First-principles data

LiAuB2C2 [P-3m1, #164]
functional: GGA-PBE
ΔHf: -0.01 eV atom⁻¹

ordered AlP0.5Sb0.5 [P-4m2, #115]
functional: PBEsol+D3(BJ)
ΔHf: -0.21 eV atom⁻¹